Calculated properties

Compound  Case  Method  Remark  Ti 2p3/2 core-level binding energy relative to E$_F$ (calibrated against one experimental peak) [eV]
bare TiN(100)  surface Ti atom (bonded to H and 5 N; 0.1 Å above the adsorbate-free surface's top heavy atom) beside reacted HBr (split into Br (on Ti) and H (on Ti)), coverage 0.86 per nm²  RPBE ΔSCF on r2SCAN+rVV10 geometries  its lab check passed, but had no case like this; its calibration, in a metal, may not carry over; other products may be lower  454.94